According to PBEsol ΔSCF on r²SCAN geometries, a Hf atom (bonded to 5 O at 1.89 to 2.12 Å; 3.5 Å from the defect's centre; 3.4 Å into the amorphous HfO2 from the electrode's outer plane) at La on Hf's site (2.9 Å into the amorphous HfO2 from the electrode's outer plane) in a stack of amorphous HfO2 layer between (001)-oriented TiN electrodes with an additional 5.2 oxygen atoms per square nanometre (remark: atoms' shifts narrowly missed their lab check; one small model of the interface; the stack has a lower, rebuilt form; includes a wider rearrangement of the stack; atoms move off their sites; the frozen core made Hf's shifts 21% too large in test molecules) has a core-level Hf 4f binding-energy shift (relative to the same atom without the defect) of -0.75 eV, an initial-state part of the Hf 4f shift (relative to the same atom without the defect) of -0.84 eV and a final-state (screening) part of the Hf 4f shift (relative to the same atom without the defect) of 0.09 eV.
According to HSE06 ΔSCF, a Hf atom (bonded to 7 O at 2.00 to 2.22 Å; 2.6 Å from the defect's centre; 1.5 Å into the monoclinic HfO2 from the interface) at interstitial H (charge +1; 0.4 Å into the amorphous SiO2 from the interface) in a stack of m-HfO2(001)/a-SiO2 heterostructure (remark: atoms' shifts narrowly missed their lab check; one small model of the interface; the frozen core made Hf's shifts 21% too large in test molecules) has a core-level Hf 4f binding-energy shift (relative to the mean line inside the monoclinic HfO2 without the defect) of 0.54 eV.
At the HSE06 ΔSCF on r²SCAN geometries level, the F_O-F_i complex in monoclinic hafnium dioxide (charge 0, on the O site with 3 Hf at 2.04 to 2.14 Å, atom: Hf with 6 O at 2.04 to 2.29 Å and 2 F at 2.27 to 2.47 Å, 2.3 Å from the defect) (remark: such values missed their lab check, which had only other elements; the frozen core may make Hf's shifts 10 to 20% too large) shows a core-level Hf 4f binding-energy shift (relative to the perfect crystal) of 0.61 eV.
At the r²SCAN ΔSCF on HSE06 geometries level, a Hf atom (bonded to 7 O at 2.05 to 2.27 Å; 2.7 Å from the defect's centre; 4.0 Å into the orthorhombic Hf0.5Zr0.5O2 from the interface) at interstitial H (charge +1; 4.0 Å into the orthorhombic Hf0.5Zr0.5O2 from the interface) in a stack of o-Hf0.5Zr0.5O2(100) on a-SiO2 (remark: atoms' shifts narrowly missed their lab check; one small model of the interface; the alloy is an ordered stand-in; the frozen core made Hf's shifts 21% too large in test molecules) shows a core-level Hf 4f binding-energy shift (relative to the same atom without the defect) of 0.20 eV.
According to HSE06 ΔSCF on r²SCAN geometries, a vacancy of O in HfZrO4 (Pc) (polar orthorhombic phase, Hf and Zr in alternate (001) planes, charge +2, on the O site with 2 Hf at 2.04 to 2.14 Å and 1 Zr at 2.17 Å, atom: Hf with 6 O at 2.04 to 2.17 Å, 2.3 Å from the defect) (remark: such values missed their lab check, which had only other elements; the frozen core may make Hf's shifts 10 to 20% too large) has a core-level Hf 4f binding-energy shift (relative to the perfect crystal) of 0.51 eV.
According to r²SCAN ΔSCF on HSE06 geometries, a Hf atom (bonded to 5 O at 2.02 to 2.34 Å and 1 Hf at 3.43 Å; 1.9 Å from the defect's centre; 2.2 Å into the amorphous HfO2 from the interface) at an O vacancy (charge 0; 3.1 Å into the amorphous HfO2 from the interface) in a stack of amorphous HfO2 on amorphous Al2O3 (remark: atoms' shifts narrowly missed their lab check; one small model of the interface; the frozen core made Hf's shifts 21% too large in test molecules) has a core-level Hf 4f binding-energy shift (relative to the same atom without the defect) of -0.02 eV.
According to HSE06 ΔSCF on HSE06+D3(BJ) geometries, a Hf atom (bonded to 6 O at 1.99 to 2.27 Å; 2.6 Å from the defect's centre; 5.1 Å into the amorphous HfO2 from the interface) at interstitial H (charge +1; 5.9 Å into the amorphous HfO2 from the interface) in a stack of a-HfO2/1L-MoS2 heterostructure (remark: atoms' shifts narrowly missed their lab check; one small model of the interface; the frozen core made Hf's shifts 21% too large in test molecules) has a core-level Hf 4f binding-energy shift (relative to the mean line inside the amorphous HfO2 without the defect) of 0.25 eV.